Computed values

At the r2SCAN+SOC level, a bismuth dopant on an arsenic site in monoclinic Sc4Sb2AsTe (P2/m, monoclinic) (on 1 of 4 sublattice sites) shows a density of states within about 0.4 eV of the Fermi level of 0.345 states/eV per atom.
According to GGA-PBEsol, a silver dopant on a platinum site (13-fold site) in orthorhombic Pt2PdGe (Fmmm, orthorhombic) (on 1 of 16 sublattice sites) has a density of states within about 0.4 eV of the Fermi level of 0.324 states/eV per atom.
According to LDA, a 2D sheet of orthorhombic vanadium(IV) sulfide (Cmce, orthorhombic) (1-layer) has a net moment of 0.01 μB/atom.
In experiments on undoped ZnTiO3 (R-3), the band gap is 3.06 eV. At the DD-r2SCANH level, a palladium dopant on a zinc site in ecandrewsite (zinc metatitanate) (on 1 of 8 sublattice sites) shows a calculated widest gap near the Fermi level of 3.607 eV, a calculated gap between filled and empty levels of 3.607 eV, a net spin moment of the cell of 2 μB and a largest spin moment on one atom of 1.423 μB.
As measured, GaP (F-43m) has an electron affinity of 4 eV (300 K). At the GGA-PBEsol level, the (11-20) surface plane of wurtzite gallium(III) phosphide (5.7 Å thick) shows an electron affinity of 4.65 eV.
According to HSE, the (110) surface plane of triclinic Ag2PdSnF8 (P-1, triclinic) (3.7 Å thick) has a calculated band gap of 3.28 eV.
At the r²SCAN level, a cobalt dopant on a rhodium site in orthorhombic YRuRh2C (Cmmm, orthorhombic) (on 1 of 12 sublattice sites) shows a lattice constant a of 5.867 Å, a lattice constant b of 5.867 Å, a lattice constant c of 4.113 Å, a mean distance from the doped site to its 2 nearest neighbours of 1.972 Å and a change in volume per atom of -0.592 %.
At the r2SCAN+rVV10 level, the (110) surface of Fr2NiCl6 (Fm-3m) (3.6 Å film) shows a calculated band gap of 1.24 eV.